Computed values

With RPBE//rev-vdW-DF2, we obtain for O2 adsorbed on Ru(0001) with an O precoverage of 5.9 nm⁻² (1.02 nm² cell) (remark: the same calculation in rev-vdW-DF2 missed its lab check on clean surfaces) an adsorption energy (negative if bound) of -1.07 eV.
With RPBE-D3//r²SCAN+rVV10, we obtain for HfI4 adsorbed on a free monolayer of MoS2 (coverage 0.72 per nm², intact) (remark: not checked against measurements) an adsorption energy (negative if bound) of -0.69 eV.
Calculations on (2,4-dimethylpentadienyl)(ethylcyclopentadienyl)ruthenium adsorbed on bare Cu(111) (coverage 0.67 per nm², intact) with vdW-DF2 (remark: the same calculation in r2SCAN+rVV10 missed its lab check) yield an adsorption energy (negative if bound) of -0.69 eV.
With RPBE-D3//r²SCAN+rVV10, we obtain for Hf(NEtMe)4 adsorbed on Si(111), with one CH3 on each top Si atom (coverage 0.65 per nm², intact) (remark: not checked against measurements) an adsorption energy (negative if bound) of -0.63 eV.
With rev-vdW-DF2//r²SCAN+rVV10, we obtain for HCOOH on fluorinated α-Al2O3(0001) with 15.3 bridging F/nm² (coverage 0.73 per nm², intact) (remark: not checked against measurements) an adsorption energy (negative if bound) of -0.21 eV.
Calculations on PhSH adsorbed on bare Cu2O(111) (coverage 0.81 per nm², intact) with rev-vdW-DF2//r²SCAN+rVV10 (remark: not checked against measurements) yield an adsorption energy (negative if bound) of -1.55 eV.
Calculations on Cl(ads) on Mo(110) predosed with N to 7.1 atoms per nm² (1.12 nm² cell) with r²SCAN+rVV10//rev-vdW-DF2 (remark: the same calculation in rev-vdW-DF2 missed its lab check on clean surfaces; the layer rearranges into a higher form than its reference, and a lower one may exist) yield an adsorption energy (negative if bound) of -3.86 eV and a change in adsorption energy from the clean surface (positive if weaker) of 0.71 eV.
Calculations on AlMeCl2 adsorbed on hydroxylated monoclinic ZrO2(-111), with 4.5 bridging OH per nm² (coverage 0.75 per nm², intact) with rev-vdW-DF2//r²SCAN+rVV10 (remark: not checked against measurements; counts from the monomer, though the vapour can be largely dimers; a bond of the surface opens) yield an adsorption energy (negative if bound) of -2.91 eV.